First-principles data

crystal	system	theory	remark	Bader charge of the attacked In [e]	Bader charge of the leaving O [e]	Bader charge of the molecule's N [e]	Bader charge of the transferred H [e]
In2O3 in non-crystalline form	reaction In-O + NH3 → In-NH2 + H-O of one molecule with one In-O bond, at one 2.15 Å bond picked for a low product, with the attacked In bonded to 6 O, and the leaving O to 4 In at angles of 95°, 103° and 124° to the bond, with the molecule beside it, before it reacts	r2SCAN+rVV10	a learned potential made the glass	1.94	-1.25	-1.41	0.46